Simulation summary

## bare β-Si3N4(0001), C atom (in C5H5Mg; bonded to H and 2 C, and to N of the surface) of reacted MgCp2 (split into C5H5Mg (on N and Si) and C5H5 (on Si)), coverage 0.67 per nm²
PBEsol ΔSCF on r²SCAN+rVV10 geometries results
remark: not checked against measurements; the surface is metastable, as it has a lower form; other products may be lower
C 1s XPS chemical shift vs. C bonded to H, 2 C and Mg in gaseous Cp2Mg: 1.58 eV

## Ti-for-W substitution in a freestanding 2H-phase WTe2 monolayer
rev-vdW-DF2 results
remark: such values missed their lab check
(2−/−) CTL above the VBM: 1.12 eV
(2−/−) CTL below the CBM: -0.02 eV
ε(-1/-2) − E_vac: -3.78 eV

## Ge dangling bond (backed by two Si and one Ge) with N in place of the Ge near the interface of SiO2 on relaxed Si0.5Ge0.5(001), 0.5 Å into the Si0.5Ge0.5 from interface 2
HISS results
remark: one site in one model; one charge is only metastable; the same calculation in HSE06 missed its lab check
defect transition level (-1/-2) above E_V of Si0.5Ge0.5: 1.26 eV

## W(CO)6 adsorbed on bare Ni(111), coverage 1.20 per nm², intact
vdW-DF2 results
remark: the same calculation in r2SCAN+rVV10 missed its lab check; at best metastable, as a reacted form is lower in r2SCAN+rVV10
binding energy to the surface (negative if bound): -0.40 eV

## MgO in Fm-3m, Ti on Mg's site next to interstitial H, charge -1, C3v symmetry
PBEsol at r²SCAN's lattice results
H–Ti bond length at the defect: 1.663 Å

## HZO in Pc, La_Hf–Y_Hf pair, an ordered alloy, in its lowest form at each charge
HSE06 results
remark: the pair may not be bound; not checked against measurements
change in charged-state formation energy at E_F = VBM, q = -2, hydrostatic ΔV/V = -1.5%: 471 meV
change in charged-state formation energy at E_F = VBM, q = -2, hydrostatic ΔV/V = +1.5%: -450 meV
formation enthalpy change of the defect in charge state -2 with -2% equibiaxial strain in the (001) plane, Fermi energy at the valence-band edge: 766 meV
formation enthalpy change of the defect in charge state -2 with +2% equibiaxial strain in the (001) plane, Fermi energy at the valence-band edge: -705 meV
ΔE^f (q = -2, E_F = E_v, σ ∥ [100], ε = -1%): 65 meV
ΔE^f (q = -2, E_F = E_v, σ ∥ [100], ε = +1%): -64 meV

## IGZO in P2/m, Hf_In–Va_Ga pair, with its cations ordered, on the In site with 6 O neighbours at a mean 2.19 Å, net spin 1 μB at charge -1 and 0 μB at charge -2
r2SCAN results
remark: such barriers missed their lab check, and real ones can be far lower
classical thermal barrier for electron capture from the 1D configuration-coordinate model, starting charge state -1: 0.19 eV
electron capture barrier from Marcus theory (initial charge state -1): 0.24 eV
nonradiative hole capture barrier in the Marcus approximation, charge state -2 before capture: 0.03 eV

## C_O with added H near the a-Al2O3/a-InGa3Zn2O8 interface, 1.0 Å into the amorphous InGa3Zn2O8 from interface 1
HSE06 results
remark: one site in one model; includes a wider rearrangement of the stack; not checked against measurements
detachment energy of hydrogen as a free atom, with the charge state staying at 0: 2.74 eV

## clean TiN(100) surface, ordered monolayer of the carboxylic acid C12H24O3 (R-COOH → RCOO* + ½ H2, R = 11-hydroxyundecyl), 4.48 molecules per nm², 2 per cell
rev-vdW-DF2 results
remark: this kind of calculation missed its lab check; such changes were mostly too negative
WF shift vs. uncoated substrate: 0.10 eV

## polar Pca2₁ phase of Hf0.5Zr0.5O2 with 6.25 cat.% Sr and 6.25 cat.% W, stress-free, one quasi-random Hf14Zr14Sr2W2O64 cell, single domain, axis 1 the long one and 3 along the polarization as counted from fluorite
HSE06 results
remark: not checked against measurements
elastic stiffness C44: 82 GPa
elastic stiffness C55: 64 GPa
elastic stiffness C66: 105 GPa

## cubic scandium oxide in Ia-3, Zn_i, in the lowest form on its migration path
PBEsol results
remark: not checked against measurements
lowest eigenvalue of the elastic dipole tensor in charge state +2, with the Fermi level at the VBM (positive for lattice expansion): 7.3 eV
elastic dipole P_mid (intermediate eigenvalue, positive for outward expansion of the crystal), charge +2, E_F = VBM: 7.3 eV
largest principal elastic dipole component, q = +2, Fermi level referenced to and set at the VBM (positive sign for lattice dilation): 9.4 eV

## alpha-quartz SiO2 in P3221, S on O's site next to Zr on Si's site, charge +1, spin 1/2, about C1 symmetry, nucleus: O with 2 Si at 1.60 to 1.62 Å, 3.05 Å from the atom with the most spin, the lower in isotropic coupling's size of 2 such
DD-PBE0 on HSE06 geometries results
isotropic ¹⁷O HFCC: -2.44 MHz
¹⁷O anisotropic hfi parameter (A∥ − a)/2: -1.83 MHz
¹⁷O quadrupole coupling constant: -5.17 MHz
spin density integrated over the atom's Voronoi cell: 0.010 electrons

## chd adsorbed on Rh(111) precovered with 6.0 Cl per nm², 1.01 nm² cell, chd: 1,3-cyclohexadiene
r²SCAN+rVV10//rev-vdW-DF2 results
remark: the same calculation in rev-vdW-DF2 missed its lab check on clean surfaces; the slab's lower magnetic state isn't used
ΔE_ads (negative for stable adsorption): -1.48 eV
change in adsorption energy relative to the clean surface (positive = weaker binding): 1.33 eV

## gallium phosphide, Cl_P, neutral, Cl relaxed off the site
HSE06 (partly with r²SCAN force constants) + T-matrix and Boltzmann transport results
remark: the same calculation in r2SCAN missed its lab check; rough, as an atom is too loosely held to be harmonic
defect concentration for a 10% reduction in lattice thermal conductivity at room temperature: 5.3e+17 per cm³
defect concentration for a 50% reduction in lattice thermal conductivity at room temperature: 1e+19 per cm³

## splitting of surface-bound CH3CH2I into surface-bound CH2CH2I and H on the molybdenum (110) surface already carrying 2.3 ethylcyclopentadienyl ligands per square nanometer, 1.75 nm² cell
harmonic transition-state theory on RPBE//rev-vdW-DF2 results
remark: the path may rise further; any barrier to entering the layer is left out; only an estimate, as no saddle converged; may be too fast, as any rise to the separated fragments isn't counted; a reactant or product has no intact minimum; further bonds break past the saddle
log10 of the reactive uptake coefficient at 300 °C, excluding site blocking by the layer: -13.7

## cubic boron arsenide in F-43m, C_As–C_As pair, charge 0, Cs symmetry, local vibrational mode: the 2nd highest of 12 found about its light atoms
r2SCAN results
remark: the structure may be metastable in r2SCAN; further local modes may be missing
E_kin(atom)/E_kin(mode) for the defect C farther from its nearest B: 0.60
mode KE fraction on one B (1.63 Å from defect C): 0.23
mode KE fraction on one B at 1.62 Å from defect C (higher of 2 values): 0.09
squared amplitude of the normalised mass-weighted eigenvector on a B atom 1.62 Å from the defect C, smaller of 2 such values: 0.08
angle between the displacement and a ⟨111⟩ direction for the defect C farther from its nearest B: 19 °